Calculated properties

When the reaction H(surface) + HI(g) → I(surface) + H2(g) on Si(111), with one H on each top Si atom, after replacing 7.8 H per nm² by I (1.15 nm² cell) is calculated with rev-vdW-DF2//r2SCAN+rVV10 (remark: r2SCAN+rVV10 missed its lab check on metals), the mean ΔE_rxn from zero up to this coverage is -0.67 eV and the mean differential reaction energy over the coverage step from 5.2 per nm² to this coverage is -0.32 eV.
When the reaction HF(g) → F(surface) + 1/2 H2(g) on initially bare Al(110), after adsorbing 26.7 F per nm² (0.90 nm² cell) is calculated with r2SCAN+rVV10 (remark: this method missed its lab check; a rebuilt layer, which a real surface needn't reach), the mean ΔE_rxn from zero up to this coverage is -2.16 eV.
We ran r2SCAN+rVV10 on the reaction N(surface) + 3 HF(g) → 3 F(surface) + NH3(g) on AlN(10-10), with one F on each top Al and one H on each top N, after replacing 2.2 N per nm² by 3 F each (0.93 nm² cell) (remark: not checked against measurements; a rebuilt layer, which a real surface needn't reach) and found that its mean ΔE_rxn from zero up to this coverage is -2.64 eV and its mean differential reaction energy over the coverage step from 1.1 per nm² to this coverage is -2.96 eV.
We ran RPBE//r2SCAN+rVV10 on the reaction 1/2 Br2(g) → Br(surface) on initially bare Ge(100), with buckled dimers (p(2×2)), after adsorbing 7.8 Br per nm² (1.28 nm² cell) (remark: r2SCAN+rVV10 missed its lab check on metals; a rebuilt layer, which a real surface needn't reach) and found that its mean ΔE_rxn from zero up to this coverage is -1.15 eV and its mean differential reaction energy over the coverage step from 6.2 per nm² to this coverage is -0.05 eV.
We ran HSE06//r2SCAN+rVV10 on the reaction HCl(g) → HCl(surface, split or whole) on hydroxyl-terminated monoclinic HfO2(001) with 7.6 bridging OH/nm², loaded with 5.7 HCl/nm² (1.05 nm² cell) (remark: not checked against measurements; a rebuilt layer, which a real surface needn't reach) and found that its mean ΔE_rxn from zero up to this coverage is -0.89 eV and its mean differential reaction energy over the coverage step from 3.8 per nm² to this coverage is -0.14 eV.
We ran r2SCAN+rVV10 on the reaction I(g) → I(surface) on Cu(100) + 7.9 I/nm² (adsorbed on the bare surface) (1.01 nm² cell) (remark: this method missed its lab check; a rebuilt layer, which a real surface needn't reach) and found that its mean ΔE_rxn from zero up to this coverage is -2.77 eV.
When the reaction N(surface) + 3/2 F2(g) → 3 F(surface) + 1/2 N2(g) on rearranged clean β-Si3N4(0001) following N → 3 F substitution at 2.0 sites/nm² (1.50 nm² cell) is calculated with RPBE//r2SCAN+rVV10 (remark: not checked against measurements; a rebuilt layer, which a real surface needn't reach; its edge-sharing tetrahedra may be unusually reactive), the mean ΔE_rxn from zero up to this coverage is -15.38 eV.
We ran RPA@PBEsol//r2SCAN+rVV10 on the reaction Cl(surface) + HF(g) → F(surface) + HCl(g) on Si0.5Ge0.5(100)-(2×1), with one Cl on each dimer atom, after replacing 1.6 Cl per nm² by F (1.23 nm² cell) (remark: r2SCAN+rVV10 missed its lab check on metals; one random arrangement of the alloy) and found that its mean ΔE_rxn from zero up to this coverage is -0.14 eV.
When the reaction HBr(g) → HBr(surface, split or whole) on initially clean, siloxane-capped alpha-quartz SiO2(0001) after adsorption of 4.9 × 10¹⁴ HBr molecules/cm² (1.44 nm² cell) is calculated with rev-vdW-DF2//r2SCAN+rVV10 (remark: not checked against measurements; a rebuilt layer, which a real surface needn't reach), the mean ΔE_rxn from zero up to this coverage is -0.71 eV and the mean differential reaction energy over the coverage step from 3.5 per nm² to this coverage is -0.68 eV.
We ran RPBE//r2SCAN+rVV10 on the reaction HCl(g) → Cl(surface) + 1/2 H2(g) on Mo(110) + 1.2 Cl/nm² (adsorbed on the bare surface) (0.84 nm² cell) (remark: r2SCAN+rVV10 missed its lab check) and found that its mean ΔE_rxn from zero up to this coverage is -1.64 eV.
We ran RPA@PBEsol//r2SCAN+rVV10 on the reaction HBr(g) → HBr(surface, split or whole) on initially bare monoclinic ZrO2 (-111) surface at a HBr coverage of 1.5 nm⁻² (1.33 nm² cell) (remark: not checked against measurements) and found that its mean ΔE_rxn from zero up to this coverage is -2.01 eV.